Computed values

r2SCAN-L run on RbSbO3 in #148, element: O finished: mean shielding of ¹⁷O = 21 ppm, spread of ¹⁷O's shielding between its sites = 0 ppm